| crystal | symmetry | system | method | remark | result | experiment |
|---|---|---|---|---|---|---|
| BiSb3Te6 | R3m | - | SevenNet-l3i5+D3(BJ) (machine-learned potential) | - | cell volume per atom 31.9 Å3/atom | - |
| Zr3CN | R3c | +1% biaxial strain in the (10-10) plane | DFT (PBEsol) | - | calculated bandgap 0.00 eV | - |
| CdZnSeTe | R3m | - | DFT (PBEsol) | - | density of states within about 0.2 eV of the Fermi energy 0.317 states/eV per atom; mean Fermi speed 5.477 10⁵ m/s | - |
| Sn3Ge4C | P3m1 | -0.75% biaxial strain in the (10-10) plane | DFT (PBE) | doubtful | density of states within about 0.2 eV of the Fermi energy 0.120 states/eV per atom | - |
| La2Fe2In | P4/mbm | - | DFT (PBE) | - | net magnetization 0.69 μB/atom | - |
| KLuCo2F8 | I422 | - | PBE+U | - | lattice constant a 5.742 Å; c-axis length 10.32 Å | - |
| RuBiO3 | Pm-3m | - | DFT (r2SCAN) | - | E_f -0.80 eV/atom | - |
| NiAs-type AuSn | - | +2% biaxial strain in the (10-10) plane | DFT (r2SCAN) | - | density of states within about 0.2 eV of the Fermi energy 0.317 states/eV per atom; mean Fermi speed 11.69 10⁵ m/s; ⟨σ∥⟩ (tension positive) 1.546 GPa | - |
| GeSiO4 | F-43m | on the lattice of SnSiO4 | HSE06@PBE | - | calculated bandgap 3.64 eV | - |
| AgPb | Pm-3m | - | DFT (r2SCAN) | - | calculated bandgap 0.00 eV | - |
| ZrTiSi2 | Pmm2 | - | r2SCAN+rVV10 | - | density of states within about 0.2 eV of the Fermi energy 0.471 states/eV per atom; mean Fermi speed 4.558 10⁵ m/s | - |
| zinc-blende ZnO | - | - | DFT (PBEsol) | - | lattice constant a 4.559 Å; calculated density 5.706 g/cm^3; average distance from each atom to its closest neighbor 1.974 Å; smallest first-neighbour distance of oxygen 1.974 Å; first-shell O bond distance (max.) 1.974 Å | a = 4.47 Å (zinc-blende); ZnO (zincite, P63mc): density 5.606 g/cm³ |
| BVO | P-4m2 | at 10 GPa | DFT (PBE) | doubtful | DOS at the Fermi level 0.360 states/eV per atom | - |
| PdIn | Pm-3m | +3% biaxial strain in the (001) plane | PET-MAD-S 1.6 (machine-learned potential) | - | strain energy 4.788 meV atom⁻¹; ⟨σ∥⟩ (tension positive) 1.680 GPa | - |
| SnSi2Ge3 | I-4m2 | - | DFT (PBEsol) | - | lowest zone-center optical phonon frequency (negative if imaginary) 60.04 cm^-1 | - |
| HfGe2SiO8 | Cmmm | - | MACE-MPA-0+D3(BJ) (machine-learned potential) | - | bulk modulus 236 GPa | - |
| MoSSe | - | freestanding sheet, +3.6% uniaxial strain along a shortest lattice vector, other dimensions held | hybrid DFT (HSE06) | - | calculated minimum direct band gap 1.811 eV | - |
| ZnHfO3 | R3c | +3% shear strain between [11-20] and [0001] | DFT (PBEsol) | - | strain energy 2.571 meV atom⁻¹; τ 2.403 GPa | - |
| LaCuSTe | P2_1/c | +1.5% biaxial strain in the (010) plane | DFT (PBEsol) | - | electron effective mass m* 0.27 m0 | - |
| Fe3Mn | P4/mmm | - | DFT (r2SCAN) | - | net magnetization 2.04 μB/atom | - |
| anatase titania | - | -2.4% uniaxial strain along [001] | GFN1-xTB (tight binding) | - | lowest zone-center optical phonon frequency (negative if imaginary) 44.46 cm^-1 | - |
| Sn7ZnO8 | Pmm2 | -0.5% biaxial strain in the (001) plane | r2SCAN+D3(BJ) | - | cell volume per atom 17.0 Å3/atom | - |
| rock-salt CsBr | Fm-3m | - | DFT (r2SCAN) | - | cell volume per atom 49.0 Å3/atom | - |
| TaW2Mo2 | C2/m | -0.8% biaxial strain in the (001) plane | DFT (PBEsol) | - | density of states within about 0.2 eV of the Fermi energy 0.436 states/eV per atom; strain energy 2.983 meV atom⁻¹; ⟨σ∥⟩ (tension positive) -3.712 GPa | - |